Calculations on a Ga atom (bonded to 4 O; 3.31 Å from the defect) at an O vacancy (charge +2; the missing O was bonded to 1 In, 1 Ga and 1 Zn; nearest metals Ga at 2.3 Å, In at 2.5 Å, Zn at 2.7 Å, Ga at 2.7 Å and Ga at 3.2 Å) in amorphous InGaZnO4 with DFT-r2SCAN (remark: such values missed their lab check; a learned potential made the glass) yield a ⁷¹Ga C_Q of 25.1 MHz and an electric-field-gradient (EFG) asymmetry η of 0.48.